Simulation summary

chalcopyrite lithium indium disulfide by HSEsol+SOC => calculated smallest direct gap 3.255 eV, directional harmonic mean hole mass ⟨1/m_h*⟩⁻¹ 0.595 m_0; vs measured: LiInS2 (Pna21): band gap = 3.57 eV (298 K)
tetragonal scheelite lutetium orthoniobate by HSE06 hybrid DFT => calculated smallest direct gap 5.449 eV, directional harmonic mean hole mass ⟨1/m_h*⟩⁻¹ 1.968 m_0